DFT results

Compound	Symmetry	Case	Functional	Remark	Highest-frequency Γ mode without LO–TO splitting [cm^-1]
B2 PdCu	Pm-3m	ε_biax = -1.2% in the (001) plane	SevenNet-0 (machine-learned potential)	without LO-TO splitting	196